First-principles data

HSE06 run on Mn3TlTe3 (space group P63/m) finished: largest spin moment on one atom = 1.677 μB
PBE run on Nb2VRe3Ge3 (space group Ima2) finished: largest spin moment on one atom = 0.000 μB
r²SCAN run on La4Ni3O10 (space group I4/mmm) finished: largest spin moment on one atom = 1.330 μB
PBE run on Sc2VIr5B2 (space group P4/mbm) finished: largest spin moment on one atom = 0.490 μB